Calculated properties

* Ba2Mg3Pt2 (C2/m), (110) surface, film thickness 4.0 Å: r2SCAN surface energy 0.65 J m-2
* ordered In0.6Al0.4As0.2Sb0.8 (C2), (100) surface, film thickness 9.9 Å: r²SCAN+SOC (remark: doubtful: it includes the strain energy of another functional's geometry) surface energy 0.72 J m-2
* HfZrBi (I4mm), (110) surface, film thickness 7.9 Å: HSE06 (remark: doubtful: it includes the strain energy of another functional's geometry) surface energy 1.34 J m-2
* CaMgAuAl (C2/m), (001) surface, 7.6 Å film: HSE12s (remark: doubtful: it includes the strain energy of another functional's geometry) surface energy 0.91 J m-2
* Ta4NiP (P4/mcc), (101) surface, film thickness 5.7 Å: LDA (remark: doubtful: it includes the strain energy of another functional's geometry) surface energy 3.13 J m-2
* TaCo2NiSi5 (P3m1), (11-20) surface, 3.8 Å film: r2SCAN (remark: doubtful: it includes the strain energy of another functional's geometry) surface energy 2.01 J m-2
* FePdSb4 (P21/c), (010) surface, 12.7 Å film: HISS (remark: doubtful: it includes the strain energy of another functional's geometry) surface energy 0.63 J m-2
* AgInGeO4 (I-4), (100) surface, film thickness 8.1 Å: r2SCAN surface energy 0.86 J m-2
* PdAu2Sn6 (C2/m), (100) surface, film thickness 15.1 Å: vdW-DF-cx (remark: doubtful: it includes the strain energy of another functional's geometry) surface energy 0.88 J m-2
* SrCo2GeN (Cmcm), (100) surface, film thickness 7.8 Å: vdW-DF3-opt2 (remark: doubtful: it includes the strain energy of another functional's geometry) surface energy 1.64 J m-2
* Zr2N2O (C2/m), (010) surface, film thickness 6.4 Å: PBEsol surface energy 1.26 J m-2
* La2Sb (Pnma), (110) surface, 8.1 Å film: PBEsol surface energy 0.89 J m-2
* SrLaPt2As2 (P-3m1), (11-20) surface, 8.6 Å film: r2SCAN surface energy 1.13 J m-2
* Mg2NbIr (F-43m), (110) surface, 9.0 Å film: PET-OMat-S (machine-learned potential) surface energy 1.51 J m-2
* ordered Mg0.5Cd0.5Se (R-3m), (11-20) surface, film thickness 5.9 Å: LDA (remark: doubtful: it includes the strain energy of another functional's geometry) surface energy 0.88 J m-2
* W2Mo8Cr (C2/m), (100) surface, 22.9 Å film: MACE-MPA-0 (machine-learned potential) surface energy 3.50 J m-2